First-principles data

Crystal  Space group  System  Functional  Result
Sc5CoGa4  P4/mmm  -3% biaxial strain in the (001) plane  SCAN  electronic density of states near the Fermi level (within about 0.2 eV) 0.394 states/eV per atom; spin polarization P close to the Fermi level 10.12 %; highest spin moment of any atom 1.383 μB
VIr3  Pm-3m  -  r²SCAN  electronic density of states near the Fermi level (within about 0.2 eV) 0.466 states/eV per atom; mean magnitude of the group velocity on the Fermi surface 5.266 10⁵ m/s